DFT results

- the reaction Ru(hfac)2(CO)2* + O* → Ru(CF3C(O)CC(CF3)O)(hfac)(CO)2* + OH* on Ru(0001), hfac: hexafluoroacetylacetonate: rev-vdW-DF2 C-H bond length in the transition state (breaking bond) 1.57 angstrom, forming H-O bond distance at the TS 1.14 angstrom, transition-state imaginary-mode wavenumber with immobile slab atoms, sign dropped 994 cm-1, net Bader charge on the adsorbate in the activated complex -2.43 e, change in forward activation energy on including zero-point energy -0.16 eV